compound, symmetry, system, method, smallest ħω of the three localized B modes in a rigid host lattice [meV], "B vibrational energy ħω (middle of three modes, frozen host lattice) [meV]", highest vibrational mode energy ħω of B (host atoms fixed) [meV]
Nb, "Im-3m, #229", "B interstitial, lowest-energy site, B coordinated by 6 Nb", r2SCAN meta-GGA, 64, 64, 92
MoN (molybdenum nitride), "Pnma, #62", "B interstitial, another low-lying site, B displaces N and occupies its site, adjacent to 6 Mo (host N off the lattice sites), 0.07 Å from the nearest ideal N site", r2SCAN meta-GGA, 72, 81, 92